## m-hafnia, substitutional N on the O site neighboring Cu in an interstitial position (N_O–Cu_i), charge +2, on the O site with 3 Hf at 2.04 to 2.14 Å, atom: N with 1 Cu at 1.84 Å and 3 Hf at 2.15 to 2.20 Å, part of the defect
HSE06 ΔSCF on r2SCAN geometries results
remark: such values missed their lab check
N 1s core-level binding energy shift relative to substitutional N on the O site in charge state -1: 1.66 eV

## amorphous Al2O3 with 7.2 OH groups/nm², N atom (bonded to 2 C and Si) of intact adsorbed SiH2(NEt2)2, coverage 0.45 per nm²
HSE06 ΔSCF on r2SCAN+rVV10 geometries results
remark: not checked against measurements; one small patch, and a learned potential made the glass; the surface is metastable, as it has a lower form
N 1s core-level shift (CLS) vs. N bonded to 2 C and Si in gas-phase BDEAS: 0.21 eV

## β-Si3N4(0001) with 6.0 NH2 and 6.0 NH per nm², N atom (in C4H12N2Si; bonded to 2 C and Si; N-C 1.45 Å, N-Si 1.71 Å) of the adsorbed product of the step N-SiH(NMe2)2* + H → N-SiH(NMe2)(NMeCH2)* + H2 (earlier: SiH(NMe2)3 binds at N-H and loses NMe2 as HNMe2), coverage 0.67 per nm²
r2SCAN ΔSCF on r2SCAN+rVV10 geometries results
remark: not checked against measurements; the product may have lower forms
N 1s binding energy shift with respect to N bound to 2 C and one Si in gaseous tris(dimethylamino)silane: -1.07 eV
N 1s XPS binding energy shift due to initial-state effects, relative to N attached to 2 C and Si in 3DMAS vapor: -0.22 eV
final-state component of the N 1s XPS shift relative to N with 2 C and Si neighbors in gaseous tris(dimethylamino)silane: -0.85 eV